Within r²SCAN, aluminum replacing yttrium next to aluminum replacing yttrium in cubic Y2O3 (charge 0, C1 symmetry) (remark: the structure may be metastable in r2SCAN) is found to have a mean distance from Al to 4 O neighbours (for the defect's Al with the shorter distance to its nearest O) of 1.849 Å, a mean distance from Al to 2 O neighbours (for the defect's Al with the longer distance to its nearest O) of 1.856 Å and a net spin moment of 0 μB.

Within LAK + defect scattering theory, an aluminum vacancy defect next to an oxygen interstitial in YAl3 (space group P63/mmc, no. 194) (in a hole beside the vacant site) (remark: not checked against measurements) is found to have a residual resistivity in the dilute limit (averaged over directions) of 62.0 μΩ cm per at.%.

Within r²SCAN, an O atom (bonded to 1 In, 2 Ga and 1 Zn; to 2 Ga and 1 Zn without the defect; 3.28 Å from the defect) at an O vacancy holding one H (charge -1; as H on metal; the missing O was bonded to 2 Ga and 1 Zn; nearest metals Ga at 1.5 Å, Ga at 1.7 Å, Zn at 2.3 Å, Ga at 3.2 Å and Ga at 3.3 Å) in amorphous In-Ga-Zn oxide (In:Ga:Zn = 1:3:2) (remark: such values missed their lab check; a learned potential made the glass; metals trap two of the electrons, and in HSE06 such forms are almost never as stable as charge +1) is found to have a quadrupole coupling C_Q of ¹⁷O of -3.26 MHz and a field-gradient asymmetry η of 0.53.

Within HSE06 on r²SCAN geometries, an O atom (bonded to 2 In and 2 Ga; 2.44 Å from the defect) at interstitial H (charge -1; as H on metal; nearest metals Ga at 1.7 Å, Zn at 1.7 Å, Ga at 2.4 Å, In at 2.9 Å and In at 2.9 Å) in a-InGaZnO (In:Ga:Zn = 3:2:1) (remark: such values missed their lab check; a learned potential made the glass; usually not the lowest form at this charge; the sign means little, as η is near 1) is found to have a quadrupole coupling C_Q of ¹⁷O of 2.02 MHz.

C on Si's site next to vanadium (V, which isn't a vacancy) on Si's site in 4H-SiC (space group P63mc) (in its lowest form at each charge) was studied in HSE06 (remark: not checked against measurements), where its lowest principal value of the elastic dipole (positive if it expands the crystal) (charge -1, Fermi level at the valence band top) equals -8.2 eV, its middle principal value of the elastic dipole (positive if it expands the crystal) (charge -1, Fermi level at the valence band top) equals -6.5 eV and its highest principal value of the elastic dipole (positive if it expands the crystal) (charge -1, Fermi level at the valence band top) equals -3.5 eV.

Si-C bond cleavage of the SiF3-CH2NH2 cluster by the OH⁻ anion in aqueous solution (pristine or plasma-exposed low-k film model) (3 further explicit waters, etchant at 1 mol/L, associative path) was studied in PBE0-D3(BJ)/SMD//B3LYP-D4 (remark: this method missed its lab check), where its Gibbs energy of the product complex relative to the separated reactants (25 °C) equals -163.3 kJ/mol.

Within ωB97M-V/SMD//B3LYP-D4, the aqueous cleavage of the Si-O bond of Si(CF3)(OH)2-OSiH3 (a cluster model of a low-k film or a silane's monolayer) by HF (3 further explicit waters, etchant at 1 mol/L, associative path) (remark: this method missed its lab check) is found to have an electronic energy of the product complex relative to the separated reactants of -44.7 kJ/mol.

An oxygen vacancy defect next to titanium replacing hafnium in HfO2 (space group Pca21, no. 29) (charge -2, spin 1, on the O site with 4 Hf at a mean 2.18 Å, about C1 symmetry, nucleus: Hf with 6 O at 2.06 to 2.22 Å, 3.21 Å from the atom with the most spin) was studied in r²SCAN on HSE06 geometries (remark: hardly checked against measurements for such a metal; the electron may be partly the host's own; the isotropic part lacks core polarization), where its isotropic ¹⁷⁷Hf hyperfine coupling a equals -7.73 MHz and its axial ¹⁷⁷Hf hyperfine coupling b (A∥ = a + 2b) equals 0.53 MHz.

Within r²SCAN, an O atom (bonded to 3 In and 1 Ga; 3.30 Å from the defect) at an O vacancy holding two H (charge 0; as two H on metals; the missing O was bonded to 1 In, 2 Ga and 1 Zn; nearest metals Ga at 1.7 Å, Zn at 1.8 Å, In at 2.2 Å, Ga at 3.1 Å and In at 3.7 Å) in a-InGaZnO (In:Ga:Zn = 2:1:1) (remark: such values missed their lab check; a learned potential made the glass) is found to have a quadrupole coupling C_Q of ¹⁷O of -3.86 MHz and a field-gradient asymmetry η of 0.75.

the dissociation of adsorbed NH3 into adsorbed NH2 and H on Mo(321) with 1.2 preadsorbed ethylbenzene molecules per nm² (1.67 nm² cell, PhEt: ethylbenzene) was studied in harmonic transition-state theory on optB88-vdW//rev-vdW-DF2 (remark: the same calculation in rev-vdW-DF2 missed its lab check on clean surfaces' barriers), where its log10 of the forward rate constant in s⁻¹ (200 °C) equals 7.2, its log10 of the forward rate constant in s⁻¹ (300 °C) equals 8.0, its log10 of the forward rate constant in s⁻¹ (400 °C) equals 8.5 and its log10 of the backward rate constant in s⁻¹ (300 °C, per site at unit coverages) equals -4.7.

Dissolved Bi in MoC (space group P-6m2) (rich limits set by the pure elements or spontaneous vacancies, ignoring other compounds) was studied in RPBE on r²SCAN geometries (remark: the same calculation in r2SCAN missed its lab check), where its equilibrium activation energy of diffusion by C vacancies, from its most stable site (Mo-rich) equals 6.48 eV and its equilibrium activation energy of diffusion by C vacancies, from its most stable site (C-rich) equals 7.58 eV.

Co on In's site in bixbyite In2O3 (space group Ia-3) (charge -1, spin 3/2, on the In site with 6 O at a mean 2.19 Å, about C2 symmetry, nucleus: O with 3 In at 2.11 to 2.19 Å and 1 Co at 2.21 Å, 2.21 Å from the atom with the most spin, mean of 2 alike) was studied in HSE06, where its isotropic ¹⁷O hyperfine coupling a equals -10.7 MHz, its axial ¹⁷O hyperfine coupling b (A∥ = a + 2b) equals -2.13 MHz, its quadrupole coupling eQVzz/h of ¹⁷O equals -1.60 MHz, its field-gradient asymmetry η equals 0.30, its net spin on the atom (in its Voronoi cell) equals 0.033 electrons and its net s spin on the atom (in its PAW sphere) equals 0.004 electrons.